When β-YF3-type samarium fluoride is calculated with r²SCAN, the rms displacement at 298 K (Sm, a) is 0.063 Å, the rms displacement at 298 K (Sm, b) is 0.061 Å, the rms displacement at 298 K (Sm, c) is 0.068 Å, the rms displacement at 298 K (F, a) is 0.090 Å, the rms displacement at 298 K (F, b) is 0.094 Å and the rms displacement at 298 K (F, c) is 0.097 Å.

We ran r²SCAN on ordered AlSb0.125As0.875 (space group F-43m) (evaluated at temperature T = 300 K) and found that its median free path (heat carriers) is 420 nm, its median speed (heat carriers) is 2.9 km/s and its median lifetime (heat carriers) is 130 ps.

When electron transport in Sr2Zn(OH)6 (strontium hexahydroxozincate) (space group P21/c) is calculated with r2SCAN + spin-orbit coupling, the Seebeck coefficient at 600 K (doping 1e+18 per cm³) is -470 μV/K, the Seebeck coefficient at 600 K (doping 1e+19 per cm³) is -275 μV/K and the Seebeck coefficient at 600 K (doping 1e+20 per cm³) is -107 μV/K.

When electron transport in α-BaZr(PO4)2 is calculated with HSE06 + spin-orbit coupling, the Seebeck coefficient at 300 K (doping 1e+18 per cm³) is -679 μV/K, the Seebeck coefficient at 300 K (doping 1e+19 per cm³) is -481 μV/K, the Seebeck coefficient at 300 K (doping 1e+20 per cm³) is -287 μV/K and the Seebeck coefficient at 300 K (doping 1e+21 per cm³) is -108 μV/K.

When In5As3S3 (space group Pmm2) is calculated with r2SCAN+rVV10 and r2SCAN (remark: signs depend on the cell's orientation), the piezoelectric strain coefficient (d15) is -8.5 pC/N, the piezoelectric strain coefficient (d24) is -19.5 pC/N, the piezoelectric strain coefficient (d31) is 0.5 pC/N, the piezoelectric strain coefficient (d32) is -0.9 pC/N and the piezoelectric strain coefficient (d33) is 0.6 pC/N.

We ran r2SCAN and r2SCAN+rVV10 on BaYCuTe2Se (space group Cmcm) and found that its highest polar longitudinal frequency is 214 cm-1.

When antiperovskite Sc3SnC is calculated with r²SCAN, the mean linear thermal expansion (100 K) is 4.4 ppm/K, the mean linear thermal expansion (200 K) is 7.2 ppm/K, the mean linear thermal expansion (300 K) is 8.4 ppm/K, the mean linear thermal expansion (400 K) is 9.0 ppm/K, the mean linear thermal expansion (500 K) is 9.3 ppm/K and the mean linear thermal expansion (700 K) is 9.6 ppm/K.

We ran HSE06 + spin-orbit coupling on holes in ZnGa2Se2S2 (space group C2) and found that its Seebeck coefficient at 300 K (doping 1e+18 per cm³) is 480 μV/K, its Seebeck coefficient at 300 K (doping 1e+19 per cm³) is 288 μV/K, its Seebeck coefficient at 300 K (doping 1e+20 per cm³) is 136 μV/K and its Seebeck coefficient at 300 K (doping 1e+21 per cm³) is 73 μV/K.